Compound, Case, Theory, Remark, "Infrared intensity I_⊥ (per cell, field perpendicular to the surface plane) [km/mol]"
α-cristobalite SiO2(101) surface with 4.9 single silanol groups per nm², "band of the Hf-N stretch of N bonded to two C and Hf (mixed with the rock of CH3 bonded to N; one mode per cell) at the reacting site before the step O-Hf(C5H5)(NMe2)2* → O-HfH(C5H5)(NMe2)* + MeN=CH2 (earlier: HfCp(NMe2)3 binds at O-H and loses NMe2 as HNMe2), 1.6 nm² supercell", r2SCAN+rVV10, not checked against measurements, 0.1
Si(001)-(2×1):H surface, "band of the twist of GeH2 bonded to two Si (mixed with the wag of GeH2 bonded to two Si; one mode per cell) at the reacting site before the step H* + H* → H2(g) (with both atoms from the first of two neighbouring top atoms that aren't dimerised (SiH-H and GeH-H); each site atom also has an outer H), 2.4 nm² supercell", rev-vdW-DF2, not checked against measurements, 0.0